{"formula": "AuO", "sg": "P21/c", "case": "(110) surface, 14.0 Å film", "xc": "r2SCAN", "mean distance to the nearest neighbour [Å]": 2.011, "distance between the film's outermost nuclei [Å]": 12.32, "shortest distance between two atoms [Å]": 1.958}
{"formula": "orthorhombic Sr2Ga3", "sg": "Cmcm", "case": "(001)-oriented surface, 6.5 Å thick film", "xc": "r2SCAN", "mean distance to the nearest neighbour [Å]": 2.794, "distance between the film's outermost nuclei [Å]": 4.282, "shortest distance between two atoms [Å]": 2.433}
{"formula": "orthorhombic LiCaAs", "sg": "Pnma", "case": "(001)-oriented surface, 3.9 Å thick film", "xc": "HSE06", "mean distance to the nearest neighbour [Å]": 2.603, "distance between the film's outermost nuclei [Å]": 2.793, "shortest distance between two atoms [Å]": 2.507}
{"formula": "orthorhombic Hg3Zn2Te5", "sg": "Imm2", "case": "(100)-oriented surface, 8.9 Å thick film", "xc": "HSE06", "mean distance to the nearest neighbour [Å]": 2.675, "distance between the film's outermost nuclei [Å]": 7.295, "shortest distance between two atoms [Å]": 2.600}
{"formula": "PtAg3", "case": "film, in (010) orientation,, around 8 Å thick, {110} surface in the parent cubic setting, substitutional Cd on the outermost Ag sites", "xc": "PBEsol", "mean distance to the nearest neighbour [Å]": 2.748, "height between the outermost atoms [Å]": 7.260, "distance from a replaced site to the nearest atom of the rest of the film [Å]": 2.761}
{"formula": "TaRu3", "sg": "R-3m", "case": "(0001) surface, 15.4 Å film", "xc": "r2SCAN", "mean distance to the nearest neighbour [Å]": 2.629, "distance between the film's outermost nuclei [Å]": 13.12, "shortest distance between two atoms [Å]": 2.555}
{"formula": "rhombohedral CaRuGa2", "sg": "R-3m", "case": "(11-20)-oriented surface, 6.3 Å thick film", "xc": "r2SCAN", "mean distance to the nearest neighbour [Å]": 2.619, "distance between the film's outermost nuclei [Å]": 4.300, "shortest distance between two atoms [Å]": 2.426}
{"formula": "monoclinic Mo3Al8", "sg": "C2/m", "case": "(100)-oriented surface, 4.5 Å thick film", "xc": "r2SCAN", "mean distance to the nearest neighbour [Å]": 2.604, "distance between the film's outermost nuclei [Å]": 3.739, "shortest distance between two atoms [Å]": 2.344}
{"formula": "cubic Au4Al", "sg": "P213", "case": "(001)-oriented surface, 3.5 Å thick film", "xc": "r2SCAN", "mean distance to the nearest neighbour [Å]": 2.582, "distance between the film's outermost nuclei [Å]": 3.282, "shortest distance between two atoms [Å]": 2.571}
{"formula": "monoclinic Ta4CN", "sg": "C2/m", "case": "(010)-oriented surface, 6.2 Å thick film", "xc": "r2SCAN", "mean distance to the nearest neighbour [Å]": 2.109, "distance between the film's outermost nuclei [Å]": 4.660, "shortest distance between two atoms [Å]": 2.062}
{"formula": "tetragonal PrRh2Si2", "sg": "I4/mmm", "case": "(100)-oriented surface, 6.1 Å thick film", "xc": "PBEsol", "mean distance to the nearest neighbour [Å]": 2.497, "distance between the film's outermost nuclei [Å]": 4.162, "shortest distance between two atoms [Å]": 2.325}
{"formula": "AgInGeO4", "sg": "I-4", "case": "(100) surface, 10.8 Å film", "xc": "r2SCAN", "mean distance to the nearest neighbour [Å]": 1.867, "distance between the film's outermost nuclei [Å]": 10.31, "shortest distance between two atoms [Å]": 1.693}
{"formula": "CaPtSi", "sg": "P21/c", "case": "(010) surface, 8.6 Å film", "xc": "r2SCAN", "mean distance to the nearest neighbour [Å]": 2.531, "distance between the film's outermost nuclei [Å]": 7.465, "shortest distance between two atoms [Å]": 2.290}
{"formula": "orthorhombic CuSbSe", "sg": "Pmn21", "case": "(100)-oriented surface, 9.6 Å thick film", "xc": "r2SCAN", "mean distance to the nearest neighbour [Å]": 2.485, "distance between the film's outermost nuclei [Å]": 7.649, "shortest distance between two atoms [Å]": 2.399}
{"formula": "hexagonal Mn2Co2SiGe", "sg": "P-6m2", "case": "(11-20)-oriented surface, 7.9 Å thick film", "xc": "PBEsol", "mean distance to the nearest neighbour [Å]": 2.357, "distance between the film's outermost nuclei [Å]": 6.449, "shortest distance between two atoms [Å]": 2.245}
{"formula": "monoclinic NiCu2Sn4", "sg": "C2/m", "case": "(010)-oriented surface, 10.3 Å thick film", "xc": "r2SCAN", "mean distance to the nearest neighbour [Å]": 2.559, "distance between the film's outermost nuclei [Å]": 8.370, "shortest distance between two atoms [Å]": 2.503}